SiH2CH3 adsorbed on Si-terminated MnP-type RhSi(011) (axes b < a < c) precovered with 20.2 Rh per nm², 1.58 nm² cell by rev-vdW-DF2 (remark: this method missed its lab check on clean surfaces) => reaction energy to form it from the gases CH4, SiH4 and H2 -2.52 eV, ΔE_ads relative to the clean surface (positive = weaker adsorption) -1.49 eV
C2H5(ads) on (CH3)3CN-precovered Mo(110) with a (CH3)3CN areal density of 2.9 × 10^14 cm⁻², 1.75 nm² cell by rev-vdW-DF2 (remark: this method missed its lab check on clean surfaces) => formation energy referenced to gas-phase CH4 and H2 0.71 eV
SiH3SiH2 adsorbed on Co/Si-terminated CoSi(100) precovered with 3.2 Me-amd per nm², 1.56 nm² cell, Me-amd: N,N'-dimethylacetamidinate by RPBE//rev-vdW-DF2 (remark: the same calculation in rev-vdW-DF2 missed its lab check on clean surfaces; the layer has a lower arrangement that the search missed) => formation energy referenced to gas-phase SiH4 and H2 0.81 eV
N vacancy near the interface of Si3N4 on the polar faces of GaN, 2.2 Å into the amorphous Si3N4 from interface 2, the N face, (000-1), of GaN against Si3N4, at a site bonded to 3 Si, Fermi level at the VBM of GaN, against N2 molecules by HISS (remark: one site in one model; a nearby site is lower; a lower state of another sort isn't counted; its rebonding leaves an atom further out short of a bond; not checked against measurements) => ΔEf, charge state +3 -5.21 eV
CH2 adsorbed on Ru(0001) precovered with 2.9 tmm per nm², 1.02 nm² cell, tmm: trimethylenemethane by r2SCAN+rVV10//rev-vdW-DF2 (remark: the same calculation in rev-vdW-DF2 missed its lab check on clean surfaces) => formation energy referenced to gas-phase CH4 and H2 0.80 eV, ΔE_ads relative to the clean surface (positive = weaker adsorption) 0.43 eV
O_i near the SiO2/4H-SiC interface, polar (0001) and (000-1) faces, 0.6 Å into the amorphous SiO2 from interface 2, the C face, (000-1), of 4H-SiC against SiO2, bonded to 1 C + 2 Si at charge +2, bonded to 2 Si at charge -2, Fermi level at the VBM of 4H-SiC, against O2 molecules by HISS (remark: one site in one model; its depth differs with its charge; not checked against measurements) => ΔEf, charge state +2 -2.49 eV
interstitial H in amorphous In-W-O with an In/W atomic ratio of 5/1, mean over sites, Fermi level at the conduction band minimum, against ½H2 by HSE06 (remark: a learned potential made the glass; not checked against measurements; single trapped electrons weren't searched, and may be lower in hybrids) => ΔEf (charge +1) -0.59 eV, ΔEf (charge -1) 0.14 eV, E_form at charge -1 (only hydride sites included at charge -1) 0.93 eV
Cl occupying the oxygen site in amorphous 3:1:1 In-Ga-Zn oxide, mean over sites, Fermi level at the conduction band minimum, against ½Cl2 and ½O2 by r2SCAN (remark: a learned potential made the glass; not checked against measurements; some sites trap no further electrons) => ΔEf (charge +1) 1.08 eV
interstitial H near the interface of amorphous Al2O3 on SnO(001), 4.9 Å into the amorphous Al2O3 from interface 2, bonded to 1 O at charge +1, bonded to 2 Al at charge -1, Fermi level at the VBM of SnO, against H2 molecules by r2SCAN+rVV10 (remark: one site in one model; its depth differs with its charge; not checked against measurements) => ΔEf, charge state -1 1.04 eV
atomic H adsorbed on Ru/Si-terminated CsCl-type RuSi(110) precovered with 6.2 CO per nm², 0.97 nm² cell by RPBE//rev-vdW-DF2 (remark: the same calculation in rev-vdW-DF2 missed its lab check on clean surfaces) => energy of formation from H2(g) -0.01 eV, ΔE_ads relative to the clean surface (positive = weaker adsorption) 0.09 eV
an In vacancy near the interface of pseudomorphic In0.5Ga0.5As on InP(001), 5.1 Å into the In0.5Ga0.5As from interface 1, at a site bonded to 4 As, Fermi level at the VBM of In0.5Ga0.5As, against tetragonal In by HISS (remark: one site in one model; a hybrid's energy for a metal is a doubtful reference; not checked against measurements) => ΔEf, charge state -1 4.63 eV, ΔEf, charge state -2 5.16 eV, ΔEf, charge state -3 5.96 eV
C on Al's site near the interface of amorphous Al2O3 on amorphous InGa3Zn2O8, 0.6 Å into the amorphous InGa3Zn2O8 from interface 1, at a site bonded to 5 O, Fermi level at the VBM of amorphous InGa3Zn2O8, against graphite and fcc Al by HSE06 (remark: one site in one model; not converged with the cell's size; a hybrid's energy for a metal is a doubtful reference; not checked against measurements) => ΔEf, charge state +1 3.01 eV
OOH(ads) on CH2CHCH2-precovered Ir(111) with a CH2CHCH2 areal density of 2.9 × 10^14 cm⁻², 1.03 nm² cell by optB88-vdW//rev-vdW-DF2 (remark: the same calculation in rev-vdW-DF2 missed its lab check on clean surfaces; an adsorbed state may be short-lived) => formation energy referenced to gas-phase H2O and H2 3.08 eV
interstitial O near the interface of SiO2 on the polar faces of GaN, 0.2 Å into the GaN from interface 1, the Ga face, (0001), of GaN against SiO2, bonded to 2 Ga + 1 N at charge +2, bonded to 3 Ga at charge -2, Fermi level at the VBM of GaN, against O2 molecules by HISS (remark: one site in one model; not checked against measurements) => ΔEf, charge state +2 -0.81 eV, ΔEf, charge state +1 -0.98 eV, ΔEf, charge state 0 0.00 eV, ΔEf, charge state -1 3.04 eV, ΔEf, charge state -2 5.57 eV
AlClF adsorbed on Al/Ru-terminated RuAl(110) by rev-vdW-DF2 (remark: this method missed its lab check) => E_f (vs. Al(s), HCl(g), HF(g), H2(g)) -4.07 eV
oxygen vacancy near the a-La2O3/a-SiO2 interface, 3.3 Å into the amorphous SiO2 from interface 1, at a site bonded to 2 Si, Fermi level at the VBM of amorphous La2O3, against O2 molecules by r2SCAN (remark: one site in one model; not converged with the cell's size; not checked against measurements) => ΔEf, charge state -2 12.42 eV
Cl occupying the oxygen site in amorphous 1:1:2 In-Ga-Zn oxide, at an O site originally bonded to Zn at 1.98 Å, In at 2.11 Å, Zn at 2.13 Å, In at 2.21 Å, Fermi level at the conduction band minimum, against ½Cl2 and ½O2 by HSE06 (relaxed in HSE06) (remark: a learned potential made the glass; not checked against measurements; one site in one model; includes a lasting rearrangement of the glass) => ΔEf (charge +1) 1.89 eV
interstitial-type In defect near the boundary of non-crystalline Al2O3 on non-crystalline InGaZn4O7, 6.4 Å into the amorphous InGaZn4O7 from interface 1, bonded to 5 O at charge +3, Fermi level at the VBM of amorphous InGaZn4O7, against tetragonal In by HSE06 (remark: one site in one model; includes a wider rearrangement of the stack; the defect moves or rebonds away from this site; not converged with the cell's size; a hybrid's energy for a metal is a doubtful reference; not checked against measurements) => ΔEf, charge state +3 -6.15 eV
RhCl(PF3) on Rh(100) by rev-vdW-DF2 (remark: this method missed its lab check) => ΔE_form, energy zero set by solid Rh and HCl, HF, PH3 and H2 gases -3.63 eV
chlorine interstitial (Cl_i) in a-In-Ga-Zn-O with In:Ga:Zn = 2:1:1, mean over sites, Fermi level at the conduction band minimum, against ½Cl2 by HSE06 (relaxed in HSE06) (remark: a learned potential made the glass; not checked against measurements) => ΔEf (charge -1) -0.87 eV
Al(CH3)3Br on Al3Ta(110) with Al termination and an C precoverage of 8.6 per nm², 1.4 nm² cell by optB88-vdW//rev-vdW-DF2 (remark: the same calculation in rev-vdW-DF2 missed its lab check on clean surfaces; the surface itself rearranges; the layer rearranges into a lower form than its reference; may include a further rebuilding of the surface) => E_f (vs. Al(s), HBr(g), CH4(g), H2(g)) -1.66 eV, ΔE_ads relative to the clean surface (positive = weaker adsorption) -0.86 eV
Ti(N(CH3)2)2Cl adsorbed on Si/Ti-terminated Ti5Si3(0001) by rev-vdW-DF2 (remark: this method missed its lab check; the program warned about an electronic state) => ΔE_form, energy zero set by solid Ti and CH4, NH3, HCl and H2 gases -1.92 eV
self-trapped holes (a peroxide at charge +2) in amorphous Ga-Zn oxide (Ga:Zn = 1:5), on atoms within a few Å of an O site at the top of the valence band, originally bonded to Zn at 1.90 Å, Zn at 1.98 Å, Zn at 1.98 Å, Zn at 2.01 Å, Fermi level at the conduction band minimum, against the perfect film by HSE06 (remark: a learned potential made the glass; not checked against measurements, and a related check on crystals missed; one site in one model) => ΔEf (charge +2) 3.44 eV
an O vacancy near the interface of amorphous Al2O3 on bixbyite In2O3(001), 4.8 Å into the bixbyite In2O3 from interface 2, at a site bonded to 4 In, Fermi level at the VBM of bixbyite In2O3, against O2 molecules by HSE06 (remark: one site in one model; not converged with the cell's size; not checked against measurements) => ΔEf, charge state +2 -1.05 eV, ΔEf, charge state +1 1.40 eV
interstitial-type C defect near the boundary of non-crystalline HfO2 on non-crystalline InGaZn4O7, 6.0 Å into the amorphous InGaZn4O7 from interface 2, bonded to 3 O at charge +4, Fermi level at the VBM of amorphous InGaZn4O7, against graphite by HISS (remark: one site in one model; includes a wider rearrangement of the stack; not converged with the cell's size; not checked against measurements) => ΔEf, charge state +4 -11.12 eV
O interstitial near the amorphous HfO2/monolayer MoS2 interface, 3.7 Å into the amorphous HfO2 from interface 2, bonded to 1 Hf + 1 O at charge +1, bonded to 3 Hf at charge -2, Fermi level at the VBM of monolayer MoS2, against O2 molecules by r2SCAN+rVV10 (remark: one site in one model; the defect moves or rebonds away from this site; not checked against measurements) => ΔEf, charge state 0 0.48 eV
O vacancy near the interfaces of Hf0.5Zr0.5O2 over SiO2 on Si(001), 2.6 Å into the amorphous SiO2 from interface 4, the lower (001) face of Si against SiO2, at a site bonded to 2 Si, Fermi level at the VBM of Si, against O2 molecules by r2SCAN (remark: one site in one model; not converged with the cell's size; not checked against measurements) => ΔEf, charge state +1 6.90 eV
CH2CHCH2 adsorbed on the CH3-precovered Si-terminated NiSi2(111) surface (5.2 CH3/nm²), 1.15 nm² cell by RPBE//rev-vdW-DF2 (remark: the same calculation in rev-vdW-DF2 missed its lab check on clean surfaces) => formation energy referenced to gas-phase CH4 and H2 3.77 eV, ΔE_ads relative to the clean surface (positive = weaker adsorption) 0.61 eV
interstitial O in amorphous Ga-Zn-O with an Ga/Zn atomic ratio of 2/1, mean over 4 sites with 2 Ga + 2 Zn around the defect's anion, Fermi level at the conduction band minimum, against ½O2 by HSE06 (remark: a learned potential made the glass; not checked against measurements, and a related check on crystals missed) => ΔEf (charge -2) -2.28 eV
SiI2CH3 adsorbed on Si-terminated Mo5Si3(110) by r2SCAN+rVV10//rev-vdW-DF2 (remark: the same calculation in rev-vdW-DF2 missed its lab check; some starts fell apart, so it may be short-lived) => reaction energy of formation from gaseous CH4, SiH4, HI and H2 -2.58 eV
SiHCl2 adsorbed on the N(CH3)2-precovered Si-terminated TaSi2(10-12) surface (3.9 N(CH3)2/nm²), 1.53 nm² cell by rev-vdW-DF2 (remark: this method missed its lab check on clean surfaces; the layer rearranges into a higher form than its reference, and a lower one may exist) => reaction energy to form it from the gases HCl, SiH4 and H2 -1.73 eV
extra H₂O molecule, whole or dissociated into two OH groups, in amorphous Ga-Zn oxide (Ga:Zn = 5:1), at a site beside a void where it rests at charge 0 as a whole molecule, with O bonded to Ga at 2.14 Å, Fermi level at the conduction band minimum, against water vapour by HSE06 (remark: a learned potential made the glass; not checked against measurements, and a related check on crystals missed; without dispersion; one site in one model) => ΔEf (charge 0) -0.10 eV